Formula & Symmetry & Method & Remark & E$_{mix}$ (ref. Ni$_3$AuSn$_2$Sb and Ni$_3$AuSn$_2$Bi, both Cm) [meV atom⁻¹] \\
\hline
Ni$_6$Au$_2$Sn$_4$BiSb & P1, triclinic & GAM & doubtful: it includes the strain energy of another functional's geometry & 1.156 \\